Calculated properties

r²SCAN+rVV10 predicts that Li3Tl3CaI8 (#166) has a V_zz at the Li nucleus of -0.007 ×10²¹ V/m², a η_Q(Li) of 0.66, an abs(C_Q) for Li of 0.0070 MHz, a highest nuclear quadrupole resonance frequency of lithium of 0.0037 MHz, a V_zz at the Tl nucleus of -5.36 ×10²¹ V/m² and a η_Q(Tl) of 0.22.